DFT results

| Formula | Space group | Functional | Result |
|---|---|---|---|
| titanium manganese boride (Ti3MnB4) | #47 | r2SCAN+SOC | Mn orbital moment for magnetization along the b axis 0.010 μB; Mn orbital magnetic moment (spin quantization axis along c) 0.010 μB |
| MnPt9In2 | P4/mmm | r2SCAN+SOC | Mn orbital magnetic moment (spin quantization axis along c) 0.029 μB; orbital moment of Mn for a-axis magnetisation 0.031 μB |